Calculated properties

formula & space group & functional & remark & formation energy [eV per atom] \\
\hline
CdZn3Ge2O8 & R-3m, No. 166 & AM05 & doubtful: it includes the strain energy of another functional's geometry & -1.40 \\
Ga4SbP3 & P-43m, No. 215 & MS-PBEl & - & -0.28 \\
Ta2TiN3 & Amm2, No. 38 & optB86b-vdW & - & -1.43 \\
SrCaCuGa & Amm2 & PBEsol & - & -0.23 \\
YCo2B2 & Fddd, No. 70 & r2SCAN+rVV10 & doubtful: it includes the strain energy of another functional's geometry & -0.50 \\
Ti2ZnSb3 & P-4m2, No. 115 & HSE06 & doubtful: it includes the strain energy of another functional's geometry & -0.38 \\
Mg4S5O3 & R3 & BLYP & - & -1.31 \\
Be3CdSe2Te2 & C2, No. 5 & LDA & doubtful: it includes the strain energy of another functional's geometry & -0.49 \\